An O atom (bonded to 1 In and 3 Zn; 2.37 Å from the defect) at an O vacancy holding one H (charge -1; as H on metal; the missing O was bonded to 1 In, 1 Ga and 2 Zn; nearest metals Zn at 1.9 Å, Ga at 1.9 Å, In at 2.3 Å, Zn at 2.4 Å and Ga at 3.5 Å) in a-InGaZnO4 at a low density of 5.53 g/cm³ was studied in LAK on r²SCAN geometries (remark: such values missed their lab check; a learned potential made the glass; it may ionize in a larger cell; metals trap two of the electrons, and in HSE06 such forms are almost never as stable as charge +1; the sign means little, as η is near 1), where its quadrupole coupling C_Q of ¹⁷O equals -0.63 MHz.